| Crystal | Space group | Case | Functional | Calculated smallest direct gap [eV] |
|---|---|---|---|---|
| CS14 | R-3m | - | r²SCAN+D4 | 2.775 |
| monoclinic C18H8N4O2 | C2/m | at 4 GPa | HSE06+D3 | 2.564 |
| Te2SeSO8 | Cm | -2.4% uniaxial strain along [100] | r2SCAN | 3.505 |
| C2Cl4N3P | Cmcm | at 6 GPa | GW (G0W0 from HSE06) | 5.780 |